baddeleyite (O2Zr), substitutional Ga impurity at the Zr site (GaZr), charge 0, spin 1/2, about C1 symmetry, nucleus: Zr with 7 O at 2.03 to 2.28 Å, 2.28 Å from the atom with the most spin
functional: HSE06
remark: a lower, rearranged state exists; the sign means little, as η is near 1
quadrupolar coupling constant of ⁹¹Zr: -27.6 MHz
quadrupolar asymmetry parameter η_Q: 0.92